Simulation summary

* Na4PdPtAs4 in C2/m, monoclinic: DFT-PBE (remark: doubtful) DOS within ~0.2 eV of E_F 0.160 states/eV per atom
* β-Co(111) surface, 10.0 Å thick film: RPBE DOS within ~0.2 eV of E_F 1.129 states/eV per atom, electron spin polarization in an energy window around E_F -74.82 %, maximum local spin moment 1.733 Bohr magnetons
* NbMo in Cmmm, orthorhombic: DFT-PBEsol DOS within ~0.2 eV of E_F 0.606 states/eV per atom, Fermi-surface average of v_F 7.885 10⁵ m/s
* W in Im-3m: revPBE DOS within ~0.2 eV of E_F 0.445 states/eV per atom, Fermi-surface average of v_F 7.871 10⁵ m/s
* Co2NiSi6 in Immm: DFT-PBE DOS within ~0.2 eV of E_F 0.243 states/eV per atom
* VWSi4 in Cmmm, (010) surface, 3.9 Å film: DFT-PBE DOS within ~0.2 eV of E_F 1.183 states/eV per atom
* TiSnSe4 in C2/m, sheet, 2 layers: DFT (LDA) DOS within ~0.2 eV of E_F 0.236 states/eV per atom
* zinc-blende NbN in F-43m: DFT-r2SCAN DOS within ~0.2 eV of E_F 0.655 states/eV per atom, Fermi-surface average of v_F 3.833 10⁵ m/s
* IrCo3Ru2(10-10) surface in P-3m1, trigonal, 4.5 Å thick film: DFT-PBEsol DOS within ~0.2 eV of E_F 1.433 states/eV per atom, electron spin polarization in an energy window around E_F -22.53 %, maximum local spin moment 1.756 Bohr magnetons
* MoReSe4 in C2/m, monoclinic, isolated sheet, thickness of 2 layers: r²SCAN+rVV10 DOS within ~0.2 eV of E_F 0.463 states/eV per atom
* TaGeSi in P3212, (0001) surface, 8.9 Å film: DFT-PBEsol DOS within ~0.2 eV of E_F 0.707 states/eV per atom
* Pd2GeSi in Pmn21, (100) surface, 6.9 Å film: DFT-PBE DOS within ~0.2 eV of E_F 0.351 states/eV per atom
* ZrAl3, (100) surface slab, thickness ≈ 8 Å: DFT (LDA) DOS within ~0.2 eV of E_F 0.697 states/eV per atom
* ZrMoN2 in P-6m2: DFT-PBE DOS within ~0.2 eV of E_F 0.430 states/eV per atom, Fermi-surface average of v_F 4.472 10⁵ m/s, Hill shear modulus 69.08 GPa, Hill Young's modulus E_H 189.1 GPa, elastic constant C11 325.7 GPa, elastic constant C12 253.5 GPa
* Al3Ag(111) surface in Pm-3m, cubic, 14.1 Å thick film: RPBE+D3 (remark: doubtful) DOS within ~0.2 eV of E_F 0.440 states/eV per atom
* TiW in Cmmm, (010) surface, 13.7 Å film: PBE+rVV10L DOS within ~0.2 eV of E_F 1.464 states/eV per atom